Simulation summary

We ran PBEsol on CaMg₆ZrB₄ (P3m1, No. 156) (wavelength: 800, thickness: 10) and found that its chroma is 6, its solar-weighted absorptance of a planar surface is 20 %, its visible light transmission (VLT) at 10 nm film thickness is 31 %, its bandwidth of hyperbolic dispersion is 0.00 eV and its reflectance difference between polarizations at 800 nm is 7 points.
We ran r2SCAN+rVV10 on InAlCl₆ (C2, No. 5) and found that its mean atomic volume is 24.2 A^3/atom.
When PdInGaTe₄ (I4̄, No. 82) is calculated with r2SCAN+rVV10, the magnetic moment per atom is 0.00 μ_B/atom.
When CsLi₂PS₄ (I4̄2m, No. 121) is calculated with r2SCAN, the ΔHf is -1.08 eV atom⁻¹.